First-principles data

[r2SCAN] SrSn2Se5 [P-1, no. 2]: E_form = -0.88 eV per atom
[r2SCAN] Cu4O [Imma]: E_form = -0.27 eV per atom